DFT results

LDA (VWN) predicts that L21 GaNi2Zr has a density of states within about 0.2 eV of the Fermi energy of 0.793 states/eV per atom and a Fermi velocity averaged over the Fermi surface of 3.281 10⁵ m/s.
DFT (r2SCAN) gives a neutral Nb-site vacancy (v_Nb) (site 1 of 3) in V2WNb3C6 (space group Pm, monoclinic) (periodic cell with 24 atoms) an average outward movement of the atoms coordinating the defect site of 0.005 Å and a maximum host-atom displacement of 0.126 Å.
SevenNet-l3i5 (machine-learned potential) predicts that C substituting for N (CN) (next to 2 Ga and 2 In) in AlGa2In3N6 (space group P2, monoclinic) (1/12 substitution) has a ΔE_sub of 2.49 eV.
PET-MAD-S 1.6 (machine-learned potential) predicts that Al2In2PSb3 (space group Cm, monoclinic) has a G_VRH of 25.08 GPa, a modulus of elasticity (Hill average) of 64.61 GPa, a Poisson's ratio from the Hill-averaged bulk and shear moduli of 0.288, a Vickers hardness predicted by an empirical model of 3.787 GPa, a polycrystalline longitudinal elastic wave velocity v_l of 4.209 km/s and a transverse elastic wave velocity in the polycrystal of 2.296 km/s.
hybrid DFT (HSE06) gives beta-Ti3Au (space group Pm-3n) a density of states within about 0.4 eV of the Fermi energy of 0.658 states/eV per atom.
hybrid DFT (HSE06) predicts that Al substituting for As in SrIr2As2 (space group I4/mmm) (1 in 10) has a density of states within about 0.4 eV of the Fermi energy of 0.307 states/eV per atom.
DFT (r2SCAN) predicts that Pt substituting for Ni (PtNi) (site 2 of 3) in Ni9Hf2Ca (space group C2/m, monoclinic) (1/27 substitution) has a lattice parameter a of 8.421 Å, a unit-cell parameter b of 4.862 Å, a c-axis lattice parameter of 8.344 Å, an avg. dopant–NN distance (6 neighbors) of 2.519 Å and a relative change in mean atomic volume of 1.186 %.
hybrid DFT (HSE06) predicts that BaSrPdAl (space group R3m) has a density of states within about 0.4 eV of the Fermi energy of 0.757 states/eV per atom.
GAM gives a freestanding sheet of PtTe2 (space group C2/m, monoclinic) (2 layers thick) a density of states within about 0.2 eV of the Fermi energy of 0.311 states/eV per atom.
DFT (r2SCAN) predicts that the (100) facet of ordered InAs0.2Sb0.8 (space group I-4, tetragonal) (5.1 Å slab) has an E_vac − E_VBM of 4.58 eV.
hybrid DFT (HSE06) predicts that the (001) facet of ordered Zr0.5Ti0.5N (space group I41/amd, tetragonal) (10.9 Å slab) has a density of states within about 0.2 eV of the Fermi energy of 0.334 states/eV per atom.
rev-vdW-DF2 predicts that a freestanding sheet of BiSeBr has a computed largest gap near E_F of 1.530 eV and a computed gap between the highest occupied and lowest unoccupied levels of 1.530 eV.